We ran MACE-MPA-0 (machine-learned potential) on Pd2RhNi7 (C2) and found that its K0 is 195 GPa. When the (001) surface of In4Ag5 (P-1) (8.8 Å thick) is calculated with PET-OMAD-S (machine-learned potential) (remark: doubtful), the surface energy γ is 0.80 J/m2.